TaIr3Al2 in P63/mmc by PBEsol -> bulk modulus 248 GPa
CdCr2VO6 in R3 by PBEsol -> bulk modulus 204 GPa